| Crystal | Symmetry | Theory | Remark | Result |
|---|---|---|---|---|
| SrBiMn2ScO3 | I4mm | a test of r2SCAN's magnetic order (no splitting calculated) | not an altermagnet | HSE06-calculated average altermagnetic (AM) splitting of opposite-spin bands 0.000 eV |
| BaGaSe2 | C2/m | DFT (r2SCAN) | - | magnetization M 0.00 μ_B/atom |